First-principles data

With HSE06+D3, we obtain for GePSe (space group Pnna) a calculated least direct gap of 2.15 eV, a density of 4.46 g/cm³ and an energy above competing phases of 19 meV/atom.
Calculations on AsSbSe₂Te (space group R3m) with hybrid DFT (HSE06) yield a calculated least direct gap of 0.48 eV.
Calculations on orthorhombic LaInO3 (space group Pnma) with hybrid DFT (HSE06) yield a calculated least direct gap of 4.34 eV, a calculated band gap with spin-orbit coupling of 4.34 eV, a density of 7.16 g/cm³ and an energy above competing phases of -15 meV/atom.
Calculations on Y2NiMnO6 (space group P21/c) with hybrid DFT (HSE06) yield a calculated least direct gap of 3.33 eV.